Calculated properties

a-InZnO (In:Zn = 1:3), In atom (bonded to 5 O; 3.83 Å from the defect) at an O vacancy holding one H (charge +1; as H on metal; the missing O was bonded to 2 In and 2 Zn; nearest metals In at 2.1 Å, Zn at 2.2 Å, In at 2.5 Å, Zn at 2.7 Å and Zn at 2.7 Å); HSE06 on r2SCAN geometries (remark: such values missed their lab check, which had only other elements; a learned potential made the glass); ¹¹⁵In quadrupolar coupling constant C_Q: 228 MHz
a-InZnO (In:Zn = 1:2), In atom (bonded to 5 O at 2.09 to 2.31 Å), quenched structure 1, no defects; HSE06 on r2SCAN geometries (remark: such values missed their lab check, which had only other elements; a learned potential made the glass); ¹¹⁵In quadrupolar coupling constant C_Q: -160 MHz
a-InZnO (In:Zn = 1:1), In atom (bonded to 6 O; 3.96 Å from the defect) at an O vacancy (charge 0; the missing O was bonded to 2 In and 1 Zn; nearest metals In at 1.7 Å, Zn at 2.0 Å, In at 2.2 Å, In at 3.1 Å and Zn at 3.8 Å); HSE06 on r2SCAN geometries (remark: such values missed their lab check, which had only other elements; a learned potential made the glass); ¹¹⁵In quadrupolar coupling constant C_Q: 42 MHz
amorphous InGaZnO4 (cooled at 270 K/ps), In atom (bonded to 6 O; 2.73 Å from the defect) at interstitial H (charge -1; as H on metal; nearest metals Ga at 1.7 Å, In at 2.0 Å, In at 2.7 Å, Ga at 3.1 Å and Ga at 3.1 Å); LAK on r2SCAN geometries (remark: such values missed their lab check, which had only other elements; a learned potential made the glass; usually not the lowest form at this charge); ¹¹⁵In quadrupolar coupling constant C_Q: 151 MHz
amorphous oxide with a metal composition of In:Ga:Zn = 3:1:1, In atom (bonded to 6 O at 2.10 to 2.36 Å), quenched structure 4, no defects; r2SCAN with semicore states (remark: such values missed their lab check, which had only other elements; a learned potential made the glass); ¹¹⁵In quadrupolar coupling constant C_Q: -225 MHz
amorphous oxide with a metal composition of In:Ga:Zn = 1:1:2, In atom (bonded to 5 O; 3.54 Å from the defect) at an O vacancy holding one H (charge -1; as H on metal; the missing O was bonded to 1 In and 2 Zn; nearest metals Zn at 1.9 Å, Zn at 2.3 Å, Zn at 2.9 Å, In at 2.9 Å and Zn at 3.3 Å); LAK on r2SCAN geometries (remark: such values missed their lab check, which had only other elements; a learned potential made the glass; it may ionize in a larger cell; metals trap two of the electrons, and in HSE06 such forms are almost never as stable as charge +1; includes a lasting rearrangement of the glass); ¹¹⁵In quadrupolar coupling constant C_Q: -337 MHz
amorphous oxide with a metal composition of In:Ga:Zn = 10:1:1, In atom (bonded to 4 O; to 5 O without the defect; 3.33 Å from the defect) at interstitial H (charge -1; as a hydroxyl; nearest metals In at 2.6 Å, Ga at 2.7 Å, In at 2.7 Å, In at 3.1 Å and Zn at 3.2 Å); DFT (r2SCAN) (remark: such values missed their lab check, which had only other elements; a learned potential made the glass; metals trap two of the electrons, and in HSE06 such forms are almost never as stable as charge +1; includes a lasting rearrangement of the glass; the sign means little, as η is near 1); ¹¹⁵In quadrupolar coupling constant C_Q: -249 MHz; η_Q: 0.96
a-InZnO (In:Zn = 5:1), In atom (bonded to 5 O; 3.08 Å from the defect) at interstitial H (charge -1; as H on metal; nearest metals In at 1.9 Å, In at 1.9 Å, Zn at 2.8 Å, Zn at 2.9 Å and In at 3.1 Å); LAK on r2SCAN geometries (remark: such values missed their lab check, which had only other elements; a learned potential made the glass; usually not the lowest form at this charge; includes a lasting rearrangement of the glass); ¹¹⁵In quadrupolar coupling constant C_Q: 192 MHz
amorphous In-Ga-Zn oxide (In:Ga:Zn = 4:1:1), In atom (bonded to 5 O; to 6 O without the defect; 2.42 Å from the defect) at an O vacancy (charge +2; the missing O was bonded to 3 In and 1 Zn; nearest metals In at 2.3 Å, In at 2.4 Å, In at 2.4 Å, Zn at 2.7 Å and Ga at 3.6 Å); LAK on r2SCAN geometries (remark: such values missed their lab check, which had only other elements; a learned potential made the glass; includes a lasting rearrangement of the glass); ¹¹⁵In quadrupolar coupling constant C_Q: 256 MHz
amorphous oxide with a metal composition of In:Ga:Zn = 2:1:1, In atom (bonded to 5 O; 2.52 Å from the defect) at interstitial H (charge -1; as a hydroxyl; nearest metals In at 2.5 Å, Zn at 2.6 Å, Ga at 2.6 Å, In at 2.6 Å and In at 3.0 Å); HSE06 on r2SCAN geometries (remark: such values missed their lab check, which had only other elements; a learned potential made the glass; it may ionize in a larger cell; metals trap two of the electrons, and in HSE06 such forms are almost never as stable as charge +1; includes a lasting rearrangement of the glass; the sign means little, as η is near 1); ¹¹⁵In quadrupolar coupling constant C_Q: 128 MHz
amorphous In-Ga-Zn oxide (In:Ga:Zn = 5:1:3), In atom (bonded to 6 O at 2.09 to 2.47 Å), defect-free, quenched sample 2; LAK on r2SCAN geometries (remark: such values missed their lab check, which had only other elements; a learned potential made the glass); ¹¹⁵In quadrupolar coupling constant C_Q: -176 MHz
a-InGaO (In:Ga = 3:1), In atom (bonded to 5 O at 2.07 to 2.34 Å), quenched structure 3, no defects; HSE06 on r2SCAN geometries (remark: such values missed their lab check, which had only other elements; a learned potential made the glass); ¹¹⁵In quadrupolar coupling constant C_Q: -274 MHz
amorphous oxide with a metal composition of In:Ga:Zn = 2:1:3, In atom (with a share of the trapped electrons; neighbours O at 2.12, 2.12, 2.17 and 2.21 Å; nearest metal Ga at 2.83 Å; 1.94 Å from the defect) at an O vacancy (charge 0; the missing O was bonded to 1 In, 2 Ga and 1 Zn; nearest metals Ga at 1.5 Å, In at 1.9 Å, Zn at 2.0 Å, Ga at 2.4 Å and In at 3.2 Å); DFT (r2SCAN) (remark: such values missed their lab check, which had only other elements; a learned potential made the glass); ¹¹⁵In quadrupolar coupling constant C_Q: 197 MHz; η_Q: 0.40
amorphous In2O3, In atom (bonded to 6 O; 3.74 Å from the defect) at an O vacancy holding two H (charge +2; as one H on metal and a hydroxyl; the missing O was bonded to 4 In; nearest metals In at 1.9 Å, In at 2.2 Å, In at 2.3 Å, In at 2.5 Å and In at 3.7 Å); DFT (r2SCAN) (remark: such values missed their lab check, which had only other elements; a learned potential made the glass); ¹¹⁵In quadrupolar coupling constant C_Q: -134 MHz; η_Q: 0.26
amorphous In-Zn oxide (In:Zn = 2:1), In atom (bonded to 6 O at 2.11 to 2.37 Å), defect-free, quenched sample 1; r2SCAN with semicore states (remark: such values missed their lab check, which had only other elements; a learned potential made the glass); ¹¹⁵In quadrupolar coupling constant C_Q: 202 MHz
amorphous oxide with a metal composition of In:Ga:Zn = 3:1:2, In atom (bonded to 6 O at 2.04 to 2.60 Å), quenched structure 3, no defects; DFT (r2SCAN) (remark: such values missed their lab check, which had only other elements; a learned potential made the glass); ¹¹⁵In quadrupolar coupling constant C_Q: 233 MHz; η_Q: 0.20
amorphous In-Ga-Zn oxide (In:Ga:Zn = 2:1:2), In atom (bonded to 5 O; 3.33 Å from the defect) at an O vacancy holding one H (charge -1; as H on metal; the missing O was bonded to 2 Ga and 1 Zn; nearest metals Zn at 1.7 Å, Ga at 1.8 Å, Ga at 2.6 Å, Zn at 2.9 Å and In at 3.2 Å); DFT (r2SCAN) (remark: such values missed their lab check, which had only other elements; a learned potential made the glass; it may ionize in a larger cell; metals trap two of the electrons, and in HSE06 such forms are almost never as stable as charge +1; includes a lasting rearrangement of the glass); ¹¹⁵In quadrupolar coupling constant C_Q: -198 MHz; η_Q: 0.89
amorphous oxide with a metal composition of In:Ga:Zn = 1:4:1, In atom (bonded to 5 O; 3.06 Å from the defect) at interstitial H (charge +1; as a hydroxyl; nearest metals Ga at 2.4 Å, Ga at 2.5 Å, Ga at 2.6 Å, Ga at 2.6 Å and In at 2.7 Å); LAK on r2SCAN geometries (remark: such values missed their lab check, which had only other elements; a learned potential made the glass); ¹¹⁵In quadrupolar coupling constant C_Q: -353 MHz
amorphous oxide with a metal composition of In:Ga:Zn = 3:2:1, In atom (bonded to 6 O; 3.41 Å from the defect) at interstitial H (charge +1; as a hydroxyl; nearest metals In at 2.6 Å, Ga at 2.6 Å, In at 2.8 Å, In at 3.1 Å and In at 3.1 Å); LAK on r2SCAN geometries (remark: such values missed their lab check, which had only other elements; a learned potential made the glass; includes a lasting rearrangement of the glass; the sign means little, as η is near 1); ¹¹⁵In quadrupolar coupling constant C_Q: -161 MHz
amorphous oxide with a metal composition of In:Ga:Zn = 1:2:1, In atom (bonded to 5 O at 2.10 to 2.22 Å), quenched structure 2, no defects; DFT (r2SCAN) (remark: such values missed their lab check, which had only other elements; a learned potential made the glass); ¹¹⁵In quadrupolar coupling constant C_Q: -189 MHz; η_Q: 0.52
amorphous oxide with a metal composition of In:Ga:Zn = 4:2:3, In atom (with a share of the trapped electrons; neighbours O at 2.08, 2.13, 2.23 and 2.52 Å; nearest metal Ga at 2.69 Å; 1.69 Å from the defect) at an O vacancy (charge 0; the missing O was bonded to 1 In, 1 Ga and 1 Zn; nearest metals Ga at 1.5 Å, In at 1.7 Å, Zn at 2.3 Å, In at 3.2 Å and Zn at 3.4 Å); LAK on r2SCAN geometries (remark: such values missed their lab check, which had only other elements; a learned potential made the glass); ¹¹⁵In quadrupolar coupling constant C_Q: -362 MHz; η_Q: 0.38
amorphous oxide with a metal composition of In:Ga:Zn = 5:1:6, In atom (neighbours O at 2.12, 2.18, 2.24, 2.26 and 2.30 Å; H at 1.85 Å; nearest metal In at 3.09 Å; 1.85 Å from the defect) at an O vacancy holding one H (charge +1; as H on metal; the missing O was bonded to 3 In; nearest metals In at 2.1 Å, In at 2.3 Å, In at 2.6 Å, In at 2.9 Å and In at 3.3 Å); DFT (r2SCAN) (remark: such values missed their lab check, which had only other elements; a learned potential made the glass); ¹¹⁵In quadrupolar coupling constant C_Q: 199 MHz; η_Q: 0.22
amorphous In-Ga oxide (In:Ga = 1:2), In atom (bonded to 5 O; 2.76 Å from the defect) at an O vacancy (charge 0; the missing O was bonded to 2 In and 2 Ga; nearest metals Ga at 1.8 Å, In at 1.8 Å, Ga at 2.2 Å, In at 2.8 Å and Ga at 3.5 Å); DFT (r2SCAN) (remark: such values missed their lab check, which had only other elements; a learned potential made the glass; includes a lasting rearrangement of the glass); ¹¹⁵In quadrupolar coupling constant C_Q: 465 MHz; η_Q: 0.55
amorphous oxide with a metal composition of In:Ga:Zn = 2:2:1, In atom (bonded to 5 O at 2.08 to 2.15 Å), quenched structure 8, no defects; r2SCAN with semicore states (remark: such values missed their lab check, which had only other elements; a learned potential made the glass); ¹¹⁵In quadrupolar coupling constant C_Q: -123 MHz